{"compound": "In-Zn-O in the amorphous phase (In:Zn at. ratio 2:1)", "system": "O atom (of a hydroxyl; neighbours Zn at 1.96 Å (which has 4 O), Zn at 1.97 Å (4 O), In at 2.46 Å (5 O); H at 0.973 Å; 0.97 Å from the defect) at interstitial H (charge -1; as a hydroxyl; nearest metals Zn at 2.3 Å, Zn at 2.4 Å, Zn at 2.7 Å, In at 2.7 Å and In at 3.0 Å)", "method": "LAK ΔSCF on r²SCAN geometries", "remark": "a learned potential made the glass; it may ionize in a larger cell; metals trap two of the electrons, and in HSE06 such forms are almost never as stable as charge +1; without the cell's charged background, about 0.2 eV higher per unit of positive charge", "O 1s core-level binding energy shift relative to the O average in the defect-free film [eV]": 1.95}